DFT results

When Nb$_{2}$MnO$_{6}$ in C2/m, #12 is calculated with MS2 (remark: doubtful: it includes the strain energy of another functional's geometry), the E$_{f}$ is -2.47 eV/atom.

When In$_{4}$PN$_{2}$Sb in P-4m2, #115 is calculated with r2SCAN-L, the E$_{f}$ is 0.05 eV/atom.

When InSb$_{2}$ in P-3m1, #164 is calculated with OFR2, the E$_{f}$ is 0.00 eV/atom.

We ran LDA on Ag$_{3}$PS$_{4}$ in Pmn2$_{1}$, #31 (remark: doubtful: it includes the strain energy of another functional's geometry) and found that its E$_{f}$ is -0.24 eV/atom.

We ran HSE06 on Ga$_{3}$AgSr$_{2}$ in P-6m2, #187 (remark: doubtful: it includes the strain energy of another functional's geometry) and found that its E$_{f}$ is -0.40 eV/atom.

When Al$_{2}$Zn$_{6}$Mg$_{3}$Li in R3m, #160 is calculated with MACE-MPA-0 (machine-learned potential), the E$_{f}$ is -0.12 eV/atom.

We ran r2SCAN on InCuAg$_{4}$ in P3m1, #156 and found that its E$_{f}$ is 0.08 eV/atom.

We ran PBEsol on ScZn4Al in F-43m and found that its E$_{f}$ is -0.14 eV/atom.

We ran PET-OMat-S (machine-learned potential) on MoWTa$_{2}$C$_{2}$ in Pm, #6 and found that its E$_{f}$ is -0.38 eV/atom.

We ran LDA on In$_{3}$AlV$_{2}$Hf in Fmm2, #42 (remark: doubtful: it includes the strain energy of another functional's geometry) and found that its E$_{f}$ is 0.01 eV/atom.

We ran rVV10 on Co$_{2}$MnVTa$_{2}$ in C2/m, #12 (remark: doubtful: it includes the strain energy of another functional's geometry) and found that its E$_{f}$ is -0.26 eV/atom.

We ran WC on Y$_{2}$BaO$_{4}$ in Fd-3m, #227 and found that its E$_{f}$ is -3.49 eV/atom.